{"formula": "LiPF₆", "sg": "R3̄", "xc": "r²SCAN+rVV10", "density ρ [g/cm³]": 2.43, "E_coh per atom [eV atom⁻¹]": 4.27}
{"formula": "MoMgSr₂O₆", "sg": "I4/m", "xc": "r²SCAN+U", "density ρ [g/cm³]": 5.28, "signed distance to the hull of all other phases (positive above) [meV atom⁻¹]": -35}